| Compound | Space group | Functional | Result |
|---|---|---|---|
| rhombohedral PbB2GeO6 | R-3 | r2SCAN | cell length a 4.800 Å; lattice parameter c 16.59 Å; density ρ 5.981 g/cc; mean NN distance 1.547 Å |
| orthorhombic Cs2Pd3Se4 | Fmmm | HSE06 | cell length a 6.575 Å; b-axis length 11.16 Å; lattice parameter c 14.83 Å; density ρ 5.499 g/cc; mean NN distance 2.753 Å |